DFT results

Formula & Case & Theory & Remark & Arrhenius activation energy of molecular desorption at 400 °C [eV] & log10[k_des,mol (s⁻¹)] at 250 °C & log10[k_des,mol (s⁻¹)] at 400 °C & log10[k_des,mol (s⁻¹)] at 550 °C \\
\hline
amorphous SiO2 with 4.1 OH per nm² & MoO2Cl2 adsorbed on a full inhibitor layer of (3-aminopropyl)triethoxysilane (bound by APTES + H* → SiC7H18NO2* + C2H6O; 1.4 per nm²), less one molecule per cell,, 1.45 nm² cell & transition-state theory on rev-vdW-DF2//r2SCAN+rVV10 & not checked against measurements; one patch of a glass that a learned potential made; the slab has a lower form; with estimated vibrations & 0.87 & 9.6 & 11.5 & 12.6 \\